First-principles data

| Compound | System | Theory | Remark | Result |
|---|---|---|---|---|
| β-Si$_{3}$N$_{4}$ (0001) facet functionalized with NH$_{2}$ at 6.0/nm² and NH at 6.0/nm² | N atom (in BCl2H5HfN3; bonded to 2 H and Hf) of the adsorbed product of the step Hf-N-H* + BCl3 → Hf-N-BCl2* + HCl (earlier: HfCl4 binds at N-H and loses Cl as HCl, then NH3 replaces the grafted group's Cl with NH2, releasing HCl (three times)), coverage 0.67 per nm² | HSE06 ΔSCF on r²SCAN+rVV10 geometries | not checked against measurements; the product may have lower forms | core-level N 1s binding-energy shift (relative to N bonded to 3 H in gaseous NH3) -4.69 eV |
| alpha-quartz silicon dioxide | complex of substitutional N on the O site and interstitial Cu, charge 0, atom: N with 2 Si at 1.66 Å and 1 Cu at 1.84 Å, part of the defect | r²SCAN ΔSCF | such values missed their lab check | core-level N 1s binding-energy shift (relative to N on O's site at charge -1) 2.22 eV; initial-state part of the N 1s shift (relative to N on O's site at charge -1) 2.31 eV; final-state (screening) part of the N 1s shift (relative to N on O's site at charge -1) -0.09 eV |